Simulation summary

formula  case  method  remark  result
an O vacancy with added NH near the interface of amorphous Al2O3 on amorphous InGaZnO4  0.6 Å into the amorphous Al2O3 from interface 1  HISS  one site in one model; the passivant doesn't stay bonded at the defect; not checked against measurements  NH binding energy (positive = bound) vs. the free radical, charge state 0 before and after 7.37 eV
O vacancy decorated with NH near the interface of amorphous Al$_{2}$O$_{3}$ on amorphous InGaZn$_{4}$O$_{7}$  a-Al$_{2}$O$_{3}$ side of interface 1, d = 0.1 Å  DFT (r2SCAN)  one site in one model; a nearby site is lower; a lower state of another sort isn't counted; a lower structure may be missing; the passivant doesn't stay bonded at the defect; not checked against measurements  NH binding energy E$_{b}$ (vs. free radical, positive = bound, E$_{F}$ at a-InGaZn$_{4}$O$_{7}$ midgap) 3.15 eV; energy gained on binding a free NH radical with the Fermi level at the bottom of the amorphous InGaZn$_{4}$O$_{7}$ conduction band 4.47 eV
an O vacancy with added NH near the interface of amorphous SiO2 on amorphous InGaZnO4 (model 2)  5.7 Å into the amorphous SiO2 from interface 2  hybrid DFT (HSE06)  one site in one model; not checked against measurements  NH binding energy (positive = bound) vs. the free radical, charge state 0 before and after 7.02 eV; NH binding energy E$_{b}$ (free-radical reference, E$_{F}$ at the a-InGaZnO$_{4}$ VBM, positive = bound) 1.87 eV; NH binding energy E$_{b}$ (vs. free radical, positive = bound, E$_{F}$ at a-InGaZnO$_{4}$ midgap) 4.50 eV; energy gained on binding a free NH radical with the Fermi level at the bottom of the amorphous InGaZnO$_{4}$ conduction band 7.02 eV
O vacancy decorated with NH near the interface of amorphous HfO$_{2}$ on amorphous In$_{2}$O$_{3}$  a-In$_{2}$O$_{3}$ side of interface 1, d = 2.4 Å  hybrid DFT (HSE06)  one site in one model; a lower structure may be missing; the passivant doesn't stay bonded at the defect; includes a wider rearrangement of the stack; not checked against measurements  NH binding energy E$_{b}$ (free-radical reference, E$_{F}$ at the a-In$_{2}$O$_{3}$ VBM, positive = bound) 4.63 eV; NH binding energy E$_{b}$ (vs. free radical, positive = bound, E$_{F}$ at a-In$_{2}$O$_{3}$ midgap) 2.59 eV
an O vacancy with added NH near the interface of amorphous Al2O3 on amorphous InGa3Zn2O8  0.3 Å into the amorphous InGa3Zn2O8 from interface 1  HISS  one site in one model; includes a wider rearrangement of the stack; a lower structure may be missing; the passivant doesn't stay bonded at the defect; not checked against measurements  NH binding energy (positive = bound) vs. the free radical, charge state +2 before and after 0.16 eV; NH binding energy E$_{b}$ (free-radical reference, E$_{F}$ at the a-InGa$_{3}$Zn$_{2}$O$_{8}$ VBM, positive = bound) 0.16 eV
O vacancy decorated with NH near the interface of amorphous HfO$_{2}$ on amorphous InGa$_{3}$Zn$_{2}$O$_{8}$  a-InGa$_{3}$Zn$_{2}$O$_{8}$ side of interface 1, d = 0.7 Å  hybrid DFT (HSE06)  one site in one model; includes a wider rearrangement of the stack; the passivant doesn't stay bonded at the defect; not checked against measurements  NH binding energy (positive = bound) vs. the free radical, charge state +1 before and after 3.34 eV
O vacancy decorated with NH near the interface of amorphous HfO$_{2}$ on amorphous InGaZn$_{4}$O$_{7}$  a-HfO$_{2}$ side of interface 1, d = 0.2 Å  hybrid DFT (HSE06)  one site in one model; the defect moves or rebonds away from this site; a lower structure may be missing; not checked against measurements  energy gained on binding a free NH radical with the Fermi level at the bottom of the amorphous InGaZn$_{4}$O$_{7}$ conduction band 2.08 eV
O vacancy with added NH near the interface of Si4O5N2 on Si(001)  a-Si$_{4}$O$_{5}$N$_{2}$ side of interface 1, d = 0.3 Å  hybrid DFT (HSE06)  one site in one model; not checked against measurements  NH binding energy (positive = bound) vs. the free radical, charge state 0 before and after 5.60 eV; binding energy (positive if bound) relative to a free NH radical (Fermi level at the VBM of Si) 5.60 eV; binding energy (positive if bound) relative to a free NH radical (Fermi level at mid-gap of Si) 5.60 eV; binding energy (positive if bound) relative to a free NH radical (Fermi level at the CBM of Si) 5.60 eV